DFT results

We ran r2SCAN on NiAs-type barium monoxide ([1-100] axis strained by +2.4%, remaining dimensions unchanged) and found that its strain-induced change in total energy is 4.056 meV/atom and its applied uniaxial stress (σ > 0 for tension) is 2.580 GPa.
We ran PBEsol on HgHfCl6 [R-3] (+4.5% uniaxial strain along [0001], other dimensions held) and found that its strain-induced change in total energy is 6.783 meV/atom and its applied uniaxial stress (σ > 0 for tension) is 1.856 GPa.
We ran r2SCAN on B4 magnesium selenide ([1-100] axis strained by +2.25%, remaining dimensions unchanged) and found that its strain-induced change in total energy is 3.031 meV/atom and its applied uniaxial stress (σ > 0 for tension) is 1.668 GPa.
When SnGeO4 [Pmmm, orthorhombic] (+4.5% [100] uniaxial strain) is calculated with rigid-ion Morse (force field), the strain-induced change in total energy is 23.22 meV/atom and the applied uniaxial stress (σ > 0 for tension) is 15.02 GPa.
When AlInO2 [I4mm, tetragonal] (-2% [110] uniaxial strain) is calculated with r²SCAN+D4, the strain-induced change in total energy is 5.634 meV/atom and the applied uniaxial stress (σ > 0 for tension) is -6.008 GPa.
When ZnIn2SnO6 [R3, rhombohedral] (-2.4% [0001] uniaxial strain) is calculated with PBEsol, the strain-induced change in total energy is 3.449 meV/atom and the applied uniaxial stress (σ > 0 for tension) is -3.781 GPa.
When antifluorite potassium telluride (+3% [001] uniaxial strain) is calculated with PBEsol, the strain-induced change in total energy is 2.301 meV/atom and the applied uniaxial stress (σ > 0 for tension) is 0.574 GPa.
We ran PBEsol on Ga3AlPAs3 [Pmm2] (-3% biaxial strain in the (001) plane) and found that its strain-induced change in total energy is 15.74 meV/atom and its mean in-plane normal stress in the tension-positive convention is -3.954 GPa.
We ran PET-OMat-S+D3(BJ) (machine-learned potential) on Al6As5Sb [P3m1, trigonal] ((0001) biaxial strain, ε = +1.5%) and found that its strain-induced change in total energy is 4.775 meV/atom and its mean in-plane normal stress in the tension-positive convention is 2.121 GPa.
We ran HSE06 on Ga3AlP2Sb2 [P3m1, trigonal] (-2% [11-20] uniaxial strain) and found that its strain-induced change in total energy is 3.322 meV/atom and its applied uniaxial stress (σ > 0 for tension) is -2.216 GPa.
When SiO2 (silicon dioxide) [P21/c, monoclinic] ((001) biaxial strain, ε = -1.6%) is calculated with PET-OMAD-S (machine-learned potential), the strain-induced change in total energy is 0.838 meV/atom and the mean in-plane normal stress in the tension-positive convention is -0.555 GPa.
We ran PBEsol on YInSc2Al2N6 [Cm] (+4.5% shear strain between [001] and [010]) and found that its strain-induced change in total energy is 11.05 meV/atom and its tangential stress is 7.136 GPa.
When PdSiS3 [C2/m, monoclinic] (-2.25% [010] uniaxial strain) is calculated with r²SCAN+rVV10, the strain-induced change in total energy is 4.909 meV/atom and the applied uniaxial stress (σ > 0 for tension) is -3.362 GPa.
When K2CaH3F [Immm, orthorhombic] ((001) biaxial strain, ε = +1%) is calculated with PBEsol+D4, the strain-induced change in total energy is 0.829 meV/atom and the mean in-plane normal stress in the tension-positive convention is 0.695 GPa.
We ran rev-vdW-DF2 on tungstenite (tungsten disulphide) [P63/mmc, hexagonal] (+2% [1-100] uniaxial strain) and found that its strain-induced change in total energy is 4.670 meV/atom and its applied uniaxial stress (σ > 0 for tension) is 4.336 GPa.
When t-selenium (+0.75% [1-100] uniaxial strain) is calculated with optB88-vdW (remark: doubtful: it relaxed to a cell whose proportions differ from the given one's by over 8%), the strain-induced change in total energy is 0.071 meV/atom and the applied uniaxial stress (σ > 0 for tension) is 0.120 GPa.
We ran PBEsol on Mg3BN3 (magnesium boron nitride) [P4/mmm, tetragonal] ((001) biaxial strain, ε = +0.8%) and found that its strain-induced change in total energy is 1.112 meV/atom and its mean in-plane normal stress in the tension-positive convention is 2.140 GPa.
We ran SevenNet-0+D3(BJ) (machine-learned potential) on B5P3Sb2 [R3m] (+1% biaxial strain in the (0001) plane) and found that its strain-induced change in total energy is 2.274 meV/atom and its mean in-plane normal stress in the tension-positive convention is 2.568 GPa.
We ran PBEsol on Al4PAs2Sb [R3m] (+3% uniaxial strain along [0001], other dimensions held) and found that its strain-induced change in total energy is 8.683 meV/atom and its applied uniaxial stress (σ > 0 for tension) is 3.890 GPa.
When ScInAl2N4 [R3m, rhombohedral] (under biaxial strain of +1.5% in the (0001) plane, other dimensions fixed) is calculated with PET-OMat-S (machine-learned potential), the strain-induced change in total energy is 7.286 meV/atom and the mean in-plane normal stress in the tension-positive convention is 7.321 GPa.
When NaAl2S3I [Cm, monoclinic] ((001) biaxial strain, ε = -2.25%) is calculated with r²SCAN+rVV10, the strain-induced change in total energy is 6.179 meV/atom and the mean in-plane normal stress in the tension-positive convention is -1.753 GPa.
We ran rVV10 on InSe [C2/m] (+1.5% biaxial strain in the (100) plane, other dimensions held) (remark: doubtful: it relaxed to a cell whose proportions differ from the given one's by over 8%) and found that its strain-induced change in total energy is 2.726 meV/atom and its mean in-plane normal stress in the tension-positive convention is 1.000 GPa.
We ran GFN1-xTB (tight binding) on InAl2As3 [Imm2, orthorhombic] ((001) biaxial strain, ε = -3.6%) and found that its strain-induced change in total energy is 12.93 meV/atom and its mean in-plane normal stress in the tension-positive convention is -2.684 GPa.
We ran PBEsol on tetragonal PTO [P4mm, tetragonal] ((110) biaxial strain, ε = +1.5%) and found that its strain-induced change in total energy is 3.155 meV/atom and its mean in-plane normal stress in the tension-positive convention is 2.705 GPa.